Computed values

Q: What does transition-state theory on ωB97M-V//r2SCAN+rVV10 with a CCSD(T) cluster correction give for the etch step (*Si)2(*SiH)Si(OH) + HF(g) → (*Si)2(*SiH)SiF + H2O(g) (HF replacing OH) on Si(100)-(2×1), with one OH and one H on each dimer, and every OH on the same side of the row (1.18 nm² cell) (remark: r2SCAN+rVV10 missed its lab check on barriers)?
A: The log10 of the rate of passing over the activation barrier in s⁻¹ per available site, gas reactant at 1 Torr, 25 °C is -4.9, the log10 of the rate of passing over the activation barrier in s⁻¹ per available site, gas reactant at 1 Torr, 250 °C is -2.0, the log10 of the rate of passing over the activation barrier in s⁻¹ per available site, gas reactant at 1 Torr, 600 °C is -0.4, the log10 of the rate constant (s⁻¹) from the adsorbed state at 25 °C is -4.9, the log10 of the rate constant (s⁻¹) from the adsorbed state at 250 °C is 2.4 and the log10 of the rate constant (s⁻¹) from the adsorbed state at 600 °C is 6.2.

Q: What does r2SCAN+rVV10 give for a free-standing HfO2 slab (parent phase: antipolar orthorhombic Pbca, orientation: (100), cation layers: 4) (clean slab, indexed to a 10.0 × 5.2 × 5.0 Å bulk cell) (remark: not checked against measurements; it may have no barrier to the lower form; only metastable)?
A: The ECoN in cation layer 1 from the surface (mean of both sides) is 5.4 and the ECoN in cation layer 2 from the surface (mean of both sides) is 6.9.

Q: What does r2SCAN-D4/SMD//B3LYP-D4 give for the aqueous cleavage of the Ge-F bond of [GeF5-F]²⁻ by OH⁻ (3 further explicit waters, etchant at 1 mol/L, dissociative path) (remark: this method missed its lab check; continuum solvation is poor at so high a charge)?
A: The Gibbs free energy of the reactant complex relative to the separated reactants at 25 °C is 25.4 kJ/mol, the ΔG(intermediate) vs. separated reactants (bond broken, site left vacant, 25 °C) is 128.7 kJ/mol and the Gibbs free energy change from the separated reactants to the product complex at 25 °C is -5.3 kJ/mol.

Q: What does rev-vdW-DF2 give for MoBr3 adsorbed on Si-terminated tetragonal MoSi2(112)?
A: The shortest Mo–Si bond length between adsorbate and surface is 2.46 Å, the shortest Mo(adsorbate)–Mo(surface) bond length is 3.18 Å, the shortest Br–Si bond length between adsorbate and surface is 2.36 Å and the length of the longest Mo-Br bond within the adsorbed species is 2.82 Å.

Task: estimate the r2SCAN result for an O atom (bonded to 3 In and 1 Zn; 3.12 Å from the defect) at an O vacancy holding one H (charge -1; as H on metal; the missing O was bonded to 3 In and 1 Zn; nearest metals Zn at 1.9 Å, In at 2.2 Å, In at 2.2 Å, In at 2.8 Å and Zn at 3.5 Å) in In-Ga-Zn oxide (amorphous, 2:1:1 metal atomic ratio) (remark: not checked against measurements; a learned potential made the glass; it may ionize in a larger cell; metals trap two of the electrons, and in HSE06 such forms are almost never as stable as charge +1; without the cell's charged background, about 0.2 eV higher per unit of positive charge; with the core hole its sign may differ).
Answer: O 1s binding energy shift without final-state effects, relative to the O average in the defect-free film 0.08 eV and O 1s BE shift (initial state only, same atom, defective minus pristine) 0.13 eV

Task: estimate the r2SCAN+rVV10 result for tricarbonyl(cycloheptatriene)molybdenum adsorbed on bare (110) face of molybdenum (in-plane cell area 1.12 nm²) (remark: the adsorbed molecule has a nearly broken bond).
Answer: change in the surface-normal dipole moment per cell on adsorption, positive if its positive end is on the vacuum side 0.35 e Å, adsorbate-induced work function shift -0.63 eV, ΔZPE for adsorption -0.24 eV and harmonic entropy change of adsorption, ΔS_ads(250 °C, 1 bar) -244 J/(mol K)

Task: estimate the r2SCAN result for Al-terminated C2/m CuAl(001) with one adsorbed H atom per cell (cut with its top layer 0.22 Å above the next (Al) layer, termination variant 1, 146 Å² surface cell, cell with β = 125°) (remark: not checked against measurements; the bare face reconstructs in this cell; includes a change of the whole surface's reconstruction).
Answer: k∥-conserving fraction of electron reflection 0.61 and electron interband reflection coefficient 0.47

Q: What does r2SCAN give for polar orthorhombic (Pca21) ZrO2 with 12.5% Ge on the cation sites, the dopants filling adjacent cation planes in turn, normal to the a axis (cell and ions relaxed to zero stress, Zr28Ge4O64 cell, single-domain state, 1 along the long axis, 3 along P measured from the fluorite phase) (remark: not checked against measurements)?
A: The C44 is 85 GPa, the C55 is 66 GPa and the C66 is 105 GPa.

Q: What does r2SCAN give for a Zn atom (neighbours O at 1.90, 1.96 and 2.00 Å; H at 1.64 Å; nearest metal Zn at 2.70 Å; 1.64 Å from the defect) at an O vacancy holding one H (charge -1; as H on metal; the missing O was bonded to 1 In, 1 Ga and 2 Zn; nearest metals In at 1.7 Å, In at 2.1 Å, Zn at 2.2 Å, Ga at 2.7 Å and Zn at 3.2 Å) in In-Ga-Zn oxide (amorphous, 1:1:2 metal atomic ratio) (remark: such values missed their lab check; a learned potential made the glass; metals trap two of the electrons, and in HSE06 such forms are almost never as stable as charge +1; includes a lasting rearrangement of the glass)?
A: The ⁶⁷Zn NMR quadrupolar coupling parameter C_Q is -17.1 MHz and the EFG tensor asymmetry is 0.85.

Task: estimate the r2SCAN result for an In atom (with a share of the trapped electrons; neighbours O at 2.07, 2.09 and 2.27 Å; nearest metal Zn at 2.45 Å; 4.27 Å from the defect) at interstitial H (charge -1; as a hydroxyl; nearest metals Ga at 2.5 Å, Zn at 2.6 Å, Zn at 2.6 Å, In at 2.6 Å and Zn at 2.7 Å) in amorphous In-Ga-Zn oxide (In:Ga:Zn = 1:1:4) (remark: not checked against measurements; a learned potential made the glass; it may ionize in a larger cell; metals trap two of the electrons, and in HSE06 such forms are almost never as stable as charge +1; without the cell's charged background, about 0.2 eV higher per unit of positive charge; with the core hole its sign may differ).
Answer: In 1s binding energy shift without final-state effects, relative to the In average in the defect-free film -0.31 eV and In 1s BE shift (initial state only, same atom, defective minus pristine) -0.39 eV

Q: What does ωB97M-V//ωB97X-D3(BJ) give for an intermediate of the gas-phase ligand exchange MoO2I2 + BH3 → MoH(O)2I + BH2I (singlet, with both the old and the new bonds) (remark: not checked against measurements)?
A: The H_rel (298 K, separated reactants as zero) is -51.8 kJ/mol.

Task: estimate the r2SCAN+rVV10//rev-vdW-DF2 result for the surface reaction SiHI2_ads → SiHI_ads + I_ads on CoSi(100), Co/Si termination (remark: not checked against measurements; a bond is so stretched that an adsorbate may be little more than its pieces; the slab's lower magnetic state isn't used).
Answer: reaction energy at infinite separation of the adsorbed species 0.04 eV